Co3NiBe4 (No. 229) by r2SCAN -> bulk elastic modulus 212 GPa
magnesium closo-dodecaborate (MgB12H12) (No. 146) by r2SCAN -> bulk elastic modulus 22 GPa
Mn3Ga (No. 139) by r2SCAN -> bulk elastic modulus 76 GPa
BaPd2Pt6HgSi8 (P1) by PBEsol -> bulk elastic modulus 136 GPa
KCaY(PO4)2 (No. 172) by r2SCAN -> bulk elastic modulus 101 GPa
ordered InAs0.5P0.5 (No. 122) by r2SCAN -> bulk elastic modulus 63 GPa
CaOs2Si2 (No. 139) by r2SCAN -> bulk elastic modulus 143 GPa
NiCu8Ge3 (P63) by r2SCAN -> bulk elastic modulus 137 GPa
RhAl2 (No. 139) by PBEsol -> bulk elastic modulus 166 GPa
Li3Al3Sb2Te2Br2 (P-4m2) by r2SCAN+rVV10 -> bulk elastic modulus 32 GPa
boron monoselenide (BSe) (No. 12) by r2SCAN+rVV10 -> bulk elastic modulus 46 GPa
NaBiTe2 (No. 166) by r2SCAN -> bulk elastic modulus 30 GPa